At the HSE06 level, a neutral O vacancy (next to 2 Hf and 1 Ti) in Hf2TiGeO8 [P2/m] (24-atom cell, from the pure elements) (remark: doubtful) shows an energy of formation of 6.56 eV.

At the HSE06 level, ordered Mg0.5Cd0.5Te [Cm] shows a theoretical band-gap energy of 2.32 eV.

According to MACE-MPA-0 (machine-learned potential), BaIrO6Pd [P312] has a frequency of the lowest Γ-point optical mode (negative values denote imaginary frequencies) of 82.08 1/cm.

At the r²SCAN level, CoF6Sn [R-3] shows a magnetic moment per atom of 0.38 μB per atom.